Computed values

Rb2CuCl4 [I4/mmm] was studied in r²SCAN+rVV10 (remark: the magnetic order is undecided), where its magnetization M equals 0.00 μ_B/atom. Within DFT-PBE, Li2MgTl [Fm-3m, No. 225] is found to have a magnetization M of 0.00 μ_B/atom. Ba2Pt9Ag2Cd6 [R-3m] was studied in DFT-r2SCAN, where its magnetization M equals 0.00 μ_B/atom. Ga4LiNiPt [P4/mmm, No. 123] was studied in DFT-PBE, where its magnetization M equals 0.00 μ_B/atom. CsCuTe4 [P21/c, No. 14] was studied in r²SCAN+rVV10, where its magnetization M equals 0.00 μ_B/atom. Within DFT-r2SCAN, As2BaCaSr [P21/m, No. 11] is found to have a magnetization M of 0.00 μ_B/atom. phoenicochroite (CrO5Pb2) was studied in DFT-r2SCAN, where its magnetization M equals 0.00 μ_B/atom. Within DFT-PBE, Lu2O6Te [P42/mnm, No. 136] is found to have a magnetization M of 0.00 μ_B/atom. AgFeKTe2 [I-4m2, No. 119] was studied in r²SCAN+rVV10, where its magnetization M equals 0.00 μ_B/atom. Within r²SCAN+U, CaF6Mn [R-3, No. 148] is found to have a magnetization M of 0.38 μ_B/atom. ClF2Ti [Cm, No. 8] was studied in r²SCAN+U (remark: the magnetic order is undecided), where its magnetization M equals 0.25 μ_B/atom. KCa2Ta3O10 [Amm2] was studied in DFT-r2SCAN, where its magnetization M equals 0.00 μ_B/atom. O8Se2Zr5 [I-4m2, No. 119] was studied in DFT-r2SCAN, where its magnetization M equals 0.00 μ_B/atom. AuGeSc [P63mc, No. 186] was studied in DFT-PBE, where its magnetization M equals 0.00 μ_B/atom. AsFeO4 [I41md, No. 109] was studied in r²SCAN+U, where its magnetization M equals 0.00 μ_B/atom. FeIr2Mn [I4/mmm, No. 139] was studied in DFT-r2SCAN, where its magnetization M equals 0.00 μ_B/atom. Within r²SCANh, Mg3O4Zn [C2/m, No. 12] is found to have a magnetization M of 0.00 μ_B/atom. Within DFT-r2SCAN, V2WO8 [Cm] is found to have a magnetization M of 0.00 μ_B/atom. Within r²SCAN+U, FeMn2O5Si [P-1, No. 2] is found to have a magnetization M of 0.00 μ_B/atom. Within DFT-r2SCAN, RhSnV [F-43m, No. 216] is found to have a magnetization M of 0.00 μ_B/atom. CuF5LiNi [C2/c, No. 15] was studied in r²SCAN+U, where its magnetization M equals 0.00 μ_B/atom. Within r²SCAN+rVV10, KOs2O6 [I4122] is found to have a magnetization M of 0.00 μ_B/atom. Within DFT-r2SCAN, Rb2SnTe3 [C2/m, No. 12] is found to have a magnetization M of 0.00 μ_B/atom. Within DFT-PBE, Ir3Mg [P63/mmc, No. 194] is found to have a magnetization M of 0.00 μ_B/atom.